DFT results

Bi2Se in P-3m1, -0.5% isotropic strain within the (0001) plane; r²SCAN+D3(BJ); a: 4.179 Å; lattice constant c: 24.36 Å; density: 8.958 g/cm3; avg. NN distance rNN: 2.998 Å; smallest first-neighbour distance of bismuth: 2.930 Å; distance from Bi to its farthest first-shell neighbor: 3.415 Å
ordered Sr0.5Ca0.5O in R-3m, +1.2% [0001] uniaxial strain; DFT (PBEsol); conduction-band effective mass: 0.54 m0